Simulation summary

4H-SiC (P63mc), S on Si's site, 4H polytype, charge +2, C3v symmetry
functional: PBEsol at r2SCAN's lattice
average distance between the defect S atom and 4 neighboring C atoms: 1.792 Å